{"compound": "alpha-Al2O3", "system": "(N(O) + N(O)) complex, charge -1, spin 1/2, about C1 symmetry, nucleus: Al with 5 O at 1.87 to 1.98 Å and 1 N at 1.99 Å, 4.58 Å from the atom with the most spin", "method": "r2SCAN on HSE06 geometries", "remark": "the isotropic part lacks core polarization", "isotropic ²⁷Al hyperfine coupling a [MHz]": 53.4, "axial ²⁷Al hyperfine coupling b (A∥ = a + 2b) [MHz]": 5.96}
{"compound": "wurtzite AlN", "space_group": "P63mc", "system": "N on Al's site, charge +3, spin 1/2, about Cs symmetry, nucleus: Al with 4 N at 1.88 to 1.91 Å, 3.37 Å from the atom with the most spin", "method": "PBEsol on HSE06 geometries", "remark": "the isotropic part lacks core polarization", "isotropic ²⁷Al hyperfine coupling a [MHz]": 0.32, "axial ²⁷Al hyperfine coupling b (A∥ = a + 2b) [MHz]": 0.57}